r2SCAN+rVV10 run on P4/mmm TiAl(110) on Fm-3m MgO(100) finished: shortest interatomic distance across the interface = 2.14 angstrom, potential step due to the interface dipole = 1.82 eV